crystal	space group	theory	result
InHf4SiC2	#187	r2SCAN meta-GGA	field gradient Vzz (In) -24.9 ×10²¹ V/m²; field gradient's asymmetry (In) 0.00; quadrupole coupling size (In) 465 MHz; highest NQR line (In) 77.5 MHz; field gradient Vzz (Si) -8.31 ×10²¹ V/m²; field gradient's asymmetry (Si) 0.00
Sc3Rh4P4	Immm	r2SCAN meta-GGA	colour CIELAB (L*) 75; colour CIELAB (a*) -2; colour CIELAB (b*) -1; colour CIELAB (C*) 2
Sc2O2Se	#194	r2SCAN meta-GGA	bulk over shear modulus 1.93; longitudinal sound speed 7.08 km/s; transverse sound speed 3.92 km/s; mean sound speed 4.37 km/s; Debye temperature 536 K; minimum lattice thermal conductivity 1.4 W/(m K)
SnGaRh2Ca	#129	r2SCAN meta-GGA	formation energy -0.69 eV/atom
V2PuRbO8	#12	r2SCAN+U	nearest neighbours (V–O) 1.61 Å; nearest neighbours (Pu–O) 2.12 Å; nearest neighbours (Rb–O) 2.99 Å
Ru3P2	#164	r2SCAN meta-GGA	colour CIELAB (L*) 74; colour CIELAB (a*) -2; colour CIELAB (b*) -1; colour CIELAB (C*) 2
Ti2PtCu3	Fddd	r2SCAN meta-GGA	resistivity times mean free path along worst axis 33.8 ×10⁻¹⁶ Ω m²
Re6Rb4S13	#15	r2SCAN+rVV10 shifted to the HSE06 gap	refractive index at 589 nm (along b) 2.85; refractive index at 589 nm (nearly perpendicular to the bc plane) 2.88; refractive index at 589 nm (at 5° from c) 3.02
Co3Hf2Si	#194	r2SCAN meta-GGA	electrons per atom (filled shells, Hf 5d) 3.2; band centre from the Fermi level (filled shells, Hf 5d) -2.74 eV; electrons per atom (filled shells, Co 3d) 7.9; band centre from the Fermi level (filled shells, Co 3d) -1.87 eV; electrons per atom (filled shells, Si 3p) 3.1; band centre from the Fermi level (filled shells, Si 3p) -4.18 eV
PuMnRbBr6	#163	r2SCAN+U+rVV10 shifted to the HSE06 gap	refractive index at 589 nm (across c) 1.74; refractive index at 589 nm (along c) 1.70
TlRbCsF3	#11	r2SCAN meta-GGA	mean electron effective mass 0.80 m_e
Rb2PbUTe4	P2/m	r2SCAN+rVV10	mean Bader basin volume (Rb) 30.3 Å³; mean Bader basin volume (Pb) 28.0 Å³; mean Bader basin volume (U) 23.5 Å³; mean Bader basin volume (Te) 49.5 Å³